formula  case  functional  remark  result
aqueous cleavage of the Si-O bond of Si(OH)2-O in the ring Si(OH)2O(SiH2O)2 (a cluster model of strained SiO2) by acid hydrolysis with H3O⁺  3 further explicit waters, etchant at 1 mol/L, associative path  PBE0-D3(BJ)/SMD//B3LYP-D4  this method missed its lab check; in ωB97M-V/SMD it lies below a neighboring minimum, so is no barrier from that side; probably too high, as the hydronium must stay beside the bond  first transition-state free energy referenced to the reactants at infinite separation (silicon–oxygen bond formation, 25 °C) 71.5 kJ/mol; ΔG of TS2 vs. separated reactants (H transfer, 25 °C) 90.5 kJ/mol; Gibbs energy ΔG at 25 °C of transition state 3 (silicon–oxygen bond cleavage accompanied by hydrogen transfer) referenced to infinitely separated reactants 92.4 kJ/mol
aqueous cleavage of the Si-Si bond of SiH2(OH)-SiH2BH3⁻ (a cluster model of boron-doped silicon) by HF  3 further explicit waters, etchant at 1 mol/L, associative path  LC-ωPBE-D3(BJ)/SMD//B3LYP-D4  this method missed its lab check; in ωB97M-V/SMD it lies below a neighboring minimum, so is no barrier from that side  first transition-state Gibbs energy referenced to infinitely separated reactants (silicon–fluorine bond formation and 2 hydrogen transfers, 25 °C) 69.2 kJ/mol
wet-etch reaction in which aqueous OH⁻ breaks the Si-Si bond of silicon modeled as a SiF$_3$-SiH$_3$ cluster  3 further explicit waters, etchant at 1 mol/L, associative path  LC-ωPBE-D3(BJ)/SMD//B3LYP-D4  this method missed its lab check; no saddle was found, so a constrained structure stands in for it  first transition-state free energy referenced to the reactants at infinite separation (silicon–oxygen bond formation, 25 °C) 45.7 kJ/mol
the aqueous cleavage of the Si-O bond of Si(OH)3-OSi(OH)F2 (a cluster model of SiO2) by water  3 further explicit waters, in pure water, associative path  r2SCAN-D4/SMD//B3LYP-D4  this method missed its lab check; in ωB97M-V/SMD it lies below a neighboring minimum, so is no barrier from that side  first transition-state Gibbs energy referenced to infinitely separated reactants (silicon–oxygen bond formation and 2 hydrogen transfers, 25 °C) 48.6 kJ/mol; Gibbs free energy ΔG at 25 °C of the second transition state, in which the Si–O bond breaks and H is transferred, referenced to infinitely separated reactants 55.7 kJ/mol
F⁻-induced Si–O bond scission in the SiO$_2$ model cluster Si(OH)F$_2$-OSiH$_3$ in water  6 further explicit waters, etchant at 1 mol/L, associative path  LC-ωPBE-D3(BJ)/SMD//B3LYP-D4  this method missed its lab check; in ωB97M-V/SMD it lies below a neighboring minimum, so is no barrier from that side  first transition-state free energy referenced to the reactants at infinite separation (silicon–fluorine bond formation, 25 °C) 11.2 kJ/mol; relative Gibbs energy of the third transition state (hydrogen transfer, 25 °C, separated reactants = 0) 23.6 kJ/mol; Gibbs free energy change at 25 °C from the separated reactants to transition state 4 (H-transfer step) 25.3 kJ/mol
the aqueous cleavage of the Si-O bond of Si-OH at a corner of the cube Si8O12, whose other corners bear H (a cluster model of SiO2) by HF2⁻  3 further explicit waters, etchant at 1 mol/L, associative path  r2SCAN-D4/SMD//B3LYP-D4  this method missed its lab check; in ωB97M-V/SMD it lies below a neighboring minimum, so is no barrier from that side  ΔG‡(TS1) vs. separated reactants (Si–F formation + H transfer, 25 °C) 2.6 kJ/mol
the aqueous cleavage of the Mo-O bond of MoO2(OH)-OMoO2OH (a cluster model of MoO3) by acetic acid  3 further explicit waters, etchant at 1 mol/L, a path on which the metal first binds the new group  ωB97M-V/SMD//B3LYP-D4  this method missed its lab check; in ωB97M-V/SMD it lies below a neighboring minimum, so is no barrier from that side; includes the metal's uptake of water; the metal may hold too few waters; forms with a further bridge, which can be much lower, were left out  ΔG‡(TS1) vs. separated reactants (Mo–O formation + H transfer, 25 °C) 13.7 kJ/mol; TS4 Gibbs energy ΔG referenced to the separate reactants at 25 °C (Mo–O bond rupture) 31.7 kJ/mol
the aqueous oxidation of the Si-Si bond of Si(SiH3)F2-SiH3 (a cluster model of silicon) by ClO⁻  3 further explicit waters, etchant at 1 mol/L, multistep oxidation  DLPNO-CCSD(T)/CBS//B3LYP-D4 plus ωB97M-V/SMD solvation  this method missed its lab check; no saddle was found, so a constrained structure stands in for it  first transition-state free energy referenced to the reactants at infinite separation (silicon–oxygen bond formation, 25 °C) 41.0 kJ/mol
aqueous reaction between HF and GeF$_3$-H that breaks the Ge–H bond  3 further explicit waters, etchant at 1 mol/L, associative path  ωB97M-V/SMD//B3LYP-D4  this method missed its lab check; no saddle was found, so a constrained structure stands in for it  first transition-state free energy referenced to the reactants at infinite separation (germanium–oxygen bond formation, 25 °C) 33.4 kJ/mol
Ge-Ge bond cleavage in GeHF$_2$-GeH$_3$ (a cluster model of germanium) by HF$_2$⁻ in aqueous solution  3 further explicit waters, etchant at 1 mol/L, associative path  ωB97M-V/SMD//B3LYP-D4  this method missed its lab check; no saddle was found, so a constrained structure stands in for it  ΔG‡(TS1) vs. separated reactants (Ge–F formation + H transfer, 25 °C) 26.9 kJ/mol
aqueous cleavage of the Ge-Si bond of Ge(OSiH3)2(SiH3)-SiH3 (a cluster model of SiGe under its native oxide) by HF  3 further explicit waters, etchant at 1 mol/L, associative path  ωB97M-V/C-PCM//B3LYP-D4  this method missed its lab check; in ωB97M-V/SMD it lies below a neighboring minimum, so is no barrier from that side  first transition-state Gibbs energy referenced to infinitely separated reactants (germanium–fluorine bond formation and 2 hydrogen transfers, 25 °C) 52.3 kJ/mol
oxidation of the In–P bond in the InP cluster model InCl$_2$(H$_2$O)-PH$_2$ by Br$_2$ in aqueous solution  3 further explicit waters, etchant at 1 mol/L, multistep oxidation  PBE0-D3(BJ)/SMD//B3LYP-D4  this method missed its lab check; no saddle was found, so a constrained structure stands in for it; includes the metal's uptake of water; the metal may hold too few waters  Gibbs energy of the first transition state relative to the separated reactants (P-Br forms and Br-Br breaks, 25 °C) 21.9 kJ/mol